Calculated properties

magnesite (MgCO3) (space group R-3c) by PW91 -> electron effective mass m* 1.31 mₑ
NaLiIr2O4 (space group P2/m), -2.4% biaxial strain in the (010) plane by PBE -> electron effective mass m* 1.04 mₑ
anti-Ruddlesden-Popper Ca<sub>4</sub>OP<sub>2</sub>, (110) in-plane biaxial strain of +0.75% by rev-vdW-DF2 -> electron effective mass m* 0.27 mₑ
HZO (HfZrO<sub>4</sub>) (space group P2<sub>1</sub>/m, No. 11), (010) in-plane biaxial strain of -1.5% by PBE (remark: doubtful: the differences between the cells may be largely numerical noise or rounding) -> electron effective mass m* 0.85 mₑ
Cd<sub>3</sub>Mg<sub>5</sub>Se<sub>8</sub> (space group P222, No. 16) by WC -> electron effective mass m* 0.15 mₑ
tetragonal spinel lithium zinc niobate by vdW-DF-cx -> electron effective mass m* 0.92 mₑ
BrCl<sub>2</sub>Na<sub>3</sub> (space group P-6m2, No. 187) by PW91 -> electron effective mass m* 0.38 mₑ
S<sub>3</sub>Se<sub>4</sub>TeW<sub>4</sub> (space group Cm, No. 8), ε = +1.6% along [010], all other strain components zero by rev-vdW-DF2 (remark: doubtful) -> electron effective mass m* 0.46 mₑ
C<sub>2</sub>SiSn (space group P6<sub>3</sub>mc, No. 186), [1-100], [0001] shear strain component = +1.5% by LDA (remark: doubtful) -> electron effective mass m* 0.32 mₑ
HgLa<sub>4</sub>Se<sub>8</sub>Zn (space group I-4, No. 82) by PBE -> electron effective mass m* 0.38 mₑ
BGa<sub>2</sub>N<sub>4</sub>Sc (space group P3m1, No. 156), lattice fixed to that of Ga<sub>2</sub>AlBN<sub>4</sub> by rev-vdW-DF2 -> electron effective mass m* 0.58 mₑ
MoS<sub>3</sub>TeW (space group P3m1, No. 156), (0001) in-plane biaxial strain of +1.5% by LDA (remark: doubtful: the gap is so narrow that the bands may be inverted) -> electron effective mass m* 0.36 mₑ
O<sub>5</sub>TaV (space group Pmm2, No. 25), [010], [001] shear strain component = +1.5% by r²SCAN -> electron effective mass m* 2.24 mₑ
OsSb2 (space group Pnnm), -1% uniaxial strain along [100] by PBEsol -> electron effective mass m* 0.71 mₑ
Al<sub>2</sub>As<sub>3</sub>In<sub>5</sub>P<sub>4</sub> (space group R3m, No. 160) by PBE (remark: doubtful: the gap is so narrow that the bands may be inverted) -> electron effective mass m* 0.04 mₑ
Ge<sub>3</sub>O<sub>8</sub>Sn (space group P2, No. 3), uniaxial [001] strain of +1% by PBEsol -> electron effective mass m* 0.19 mₑ
CdS<sub>6</sub>Zn<sub>5</sub> (space group P3m1, No. 156), at a pressure of 0.5 GPa by r²SCAN -> electron effective mass m* 0.20 mₑ
titanium orthosilicate (TiSiO<sub>4</sub>) (space group P2, No. 3), (100) in-plane biaxial strain of -1.5% by PBEsol+U (remark: doubtful) -> electron effective mass m* 7.73 mₑ
HfO<sub>6</sub>Si<sub>2</sub> (space group C222, No. 21), [100], [010] shear strain component = +3.6% by LDA -> electron effective mass m* 0.56 mₑ
O<sub>9</sub>Pb<sub>3</sub>Ti<sub>2</sub>Zr (space group Pm, No. 6), [100], [010] shear strain component = +1.5% by r²SCAN (remark: doubtful) -> electron effective mass m* 1.10 mₑ
Ag<sub>2</sub>As<sub>2</sub>HgMgS<sub>6</sub> (space group P1, No. 1) by r²SCAN -> electron effective mass m* 0.53 mₑ
BaCaMg4P4 (space group P2/m) by r²SCAN -> electron effective mass m* 0.39 mₑ
C<sub>6</sub>Si<sub>5</sub>Sn (space group P3m1, No. 156) by PBE+D3 -> electron effective mass m* 0.47 mₑ
Al<sub>4</sub>As<sub>5</sub>Ga (space group I-4, No. 82), lattice fixed to that of GaAl<sub>4</sub>P<sub>5</sub> by AM05 (remark: doubtful) -> electron effective mass m* 0.30 mₑ